Simulation summary

Compound  Symmetry  Case  Theory  Remark  Lowest Γ-point phonon frequency excluding acoustic modes (imaginary reported as negative) [cm-1]
C$_{26}$H$_{17}$F$_2$NO$_4$  P-1  at 4 GPa  HSE06+D3(BJ)  doubtful: the cell isn't fully relaxed  37.48